First-principles data

Calculations on an In atom (bonded to 5 O; 2.52 Å from the defect) at interstitial H (charge +1; as a hydroxyl; nearest metals In at 2.3 Å, Ga at 2.4 Å, In at 2.5 Å, Ga at 2.6 Å and Ga at 2.9 Å) in non-crystalline InGaZnO$_{4}$ with HSE06 on r2SCAN geometries (remark: such values missed their lab check, which had only other elements; a learned potential made the glass) yield a ¹¹⁵In quadrupole coupling C_Q (eQV_zz/h) of 104 MHz.
With r2SCAN+rVV10, we obtain for an unsupported (011) nanosheet comprising 8 cationic layers of orthorhombic Pca21-HfO$_{2}$ (polar axis along c, 3 O replaced by NH on each surface per 37 Å² cell) (remark: not checked against measurements) an average cation–NH bond length for 3-fold coordinated NH on the negative polar surface of 2.26 Å, an average Bader charge q$_{B}$ of NH bridging 3 cations on the negatively polarised face of -1.20 e, an average cation–NH$_{2}$ bond length for 2-fold coordinated NH$_{2}$ on the negative polar surface of 2.33 Å, an average Bader charge q$_{B}$ of NH$_{2}$ bridging 2 cations on the negatively polarised face of -0.64 e, an avg. O bond length (O CN = 3, negative polar face) of 2.15 Å and an average Bader charge of O bonded to 3 cations at the negative polar face of -1.32 e.